DFT results

We ran DFT-r2SCAN on Y8As4P3S [R-3m] and found that its plasma frequency is 3.04 eV, its rms Fermi velocity is 7.72 ×10⁵ m/s and its resistivity times mean free path is 41.4 ×10⁻¹⁶ Ω m². When PtCuAg [P3m1] is calculated with DFT-r2SCAN, the mean Bader charge (Pt) is -0.30 e, the mean Bader charge (Cu) is 0.24 e and the mean Bader charge (Ag) is 0.06 e. We ran DFT-r2SCAN on CaPdAs [P-6m2] and found that its volume is 21.2 Å³/atom. We ran r2SCAN shifted to the HSE06 gap on BiB₂O₄F [P3₂] and found that its onset of direct absorption at 1 per μm is 5.95 eV, its calculated onset above band gap is 0.00 eV, its onset of direct absorption at 10 per μm is 6.12 eV, its direct absorption at 589 nm is 0.00 per μm and its efficiency of an ideal solar cell 0.5 μm thick by direct absorption is 0.0 %.